Computed values

Task: estimate the DFT (PBEsol) result for diffusion of the interstitial N along the Σ5 (310)[001] symmetric tilt grain boundary in CsCl-type IrAl (remark: not checked against measurements).
Answer: segregation energy relative to the same defect in bulk IrAl (negative = favourable) -2.72 eV